Compound, Symmetry, Case, Theory, Remark, Heat of formation [eV atom⁻¹], observed
La3Ta2N3O4, I-4m2, -, PBEsol, -, -2.4, -
PbPtHfO4, "I4mm, no. 107", -, PBE, doubtful: it includes the strain energy of another functional's geometry, -1.4, -
β-Ge3N4, -, -, PBEsol, -, -0.2, "Ge3N4 (phase not stated): formation enthalpy -15.1 kcal/mol, or -0.0935 eV/atom (298 K)"
Al2PAs, Pmn21, -, LDA, -, -0.5, -
Y2Sc4InN7, "I4mm, no. 107", -, vdW-DF2, doubtful: it includes the strain energy of another functional's geometry, -1.7, -
NaLaZr2O6, "Pmma, no. 51", Pmma atomic arrangement with 33% mixed pairs, PBEsol, -, -3.3, -
CoFe, "Fd-3m, no. 227", -, PBEsol, -, 0.1, -
Cr2PGe, "P-6m2, no. 187", -, PBE, -, -0.3, -
Ti2NbN3, "Cmmm, no. 65", -, MACE-MPA-0 (machine-learned potential), -, -1.5, -
PtGe4Se2Te3, "Cm, no. 8", -, LAK, doubtful: it includes the strain energy of another functional's geometry, 0.1, -
CdTe5, "Pmna, no. 53", -, LDA, doubtful: it includes the strain energy of another functional's geometry, 0.1, -
Cd2PI, R3m, -, PBE+D2, doubtful: it includes the strain energy of another functional's geometry, -0.2, -